Simulation summary

GGA-PBEsol predicts that PbGe2SiO8 (Cmmm) (on the lattice of SnGe2SiO8) (remark: doubtful) has an ε(0) of 17.9.
GGA-PBEsol gives ordered Sn0.25Ge0.75S0.5Se0.5 (Pm) (under uniaxial strain of +2.4% in the [010] direction, other dimensions fixed) (remark: doubtful) an electron effective mass m* of 0.30 mₑ.
LDA predicts that Co3PtSi8 (C2/m) (remark: doubtful: it includes the strain energy of another functional's geometry) has a formation energy from the elements of -0.59 eV per atom.
GGA-PBE gives Ca4Sc2Mn2O11 (P4/mmm) (remark: not the ground state; doubtful) a harmonic average of the effective mass of holes over crystal directions of 2.221 mₑ.